First-principles data

Co3 Pd1 (P63/mmc); DFT-HSE06; calculated VBM–CBM gap 0.00 eV
HfZrI4Cl2 (C2); r2SCAN+D3(BJ) (remark: doubtful: a reported test of magnetic order or of stability may not show what is said of it); calculated VBM–CBM gap 0.00 eV
C1 Y3 (R-3m), (11-20) slab, film thickness 7.1 Å; optB88-vdW; calculated VBM–CBM gap 0.00 eV
Nb2 Pt3 (Fmmm); WC; calculated VBM–CBM gap 0.00 eV
Hf4GaSnN2 (P-6m2); DFT-HSE06; calculated VBM–CBM gap 0.00 eV
lanthanum monoxide (LaO) (I-43m), (110) slab, film thickness 10.5 Å; r2SCAN+D3(BJ)-ATM; calculated VBM–CBM gap 0.00 eV; vs expt.: bulk LaO (NaCl type, Fm-3m): band gap = 0 eV (metallic, no gap)
N4 Ti1 Zr3 (I4/mmm); vdW-DF2; calculated VBM–CBM gap 0.00 eV
Al1 Au1 Ti1, (11-20)-oriented film, roughly 9 angstroms thick; MVS; calculated VBM–CBM gap 0.00 eV
F5 Rb2 Ti1 (Immm); PBEsol+SOC; calculated VBM–CBM gap 0.00 eV
full-Heusler Ba2AuSb, (110) slab, film thickness 14.3 Å; DFT-HSE06; calculated VBM–CBM gap 0.84 eV
CaPbBi2As2O12 (C2); DFT-HSE06; calculated VBM–CBM gap 2.08 eV
As1 Bi2 La8 P3 Te2 (C2/m); HSE12s; calculated VBM–CBM gap 0.00 eV
TaRhCu2Ni2 (Imm2); DFT-HSE06; calculated VBM–CBM gap 0.00 eV
Ag12 Au3 In1 (Fmm2); DFT-HSE06; calculated VBM–CBM gap 0.00 eV
Bi2SSe2 (Pnma); HISS; calculated VBM–CBM gap 1.86 eV
antiperovskite Sc3InN (Pm-3m); HSEsol; calculated VBM–CBM gap 0.00 eV
Pt2 Se3 Te1 (Pm), isolated sheet, 3-layer; r2SCAN-L; calculated VBM–CBM gap 0.00 eV
Ag4 Sc1 Y1 (Cmmm), (100) slab, film thickness 10.2 Å; HISS; calculated VBM–CBM gap 0.00 eV
Ba2 Mn1 S6 U1 (Fm-3m); r2SCANh (remark: doubtful); calculated VBM–CBM gap 1.27 eV
Al1 B1 N2 (R3m), (11-20) slab, film thickness 7.1 Å; DFT-HSE06; calculated VBM–CBM gap 3.34 eV
Al1 Co1 Ni1 Pt1 (R3m), (11-20) slab, film thickness 6.7 Å; DFT-HSE06; calculated VBM–CBM gap 0.00 eV
As1 Bi3 Te3 (P21/m), (010) slab, film thickness 10.8 Å; DFT (LDA); calculated VBM–CBM gap 0.00 eV
L12 Fe3Pt, (311) slab, film thickness 5.5 Å; DFT-PBEsol; calculated VBM–CBM gap 0.00 eV
Pd2 Sc3 Zn3 (P-62m), (10-10) slab, film thickness 6.0 Å; DFT-HSE06; calculated VBM–CBM gap 0.00 eV